DFT results

When SrAlInS4 in Ama2 is calculated with PBE+D3(BJ), the conduction-band effective mass is 0.36 m_0. We ran TPSS on ordered Hf₀.₇₅Zr₀.₂₅O₂ in P1 and found that its conduction-band effective mass is 1.92 m_0.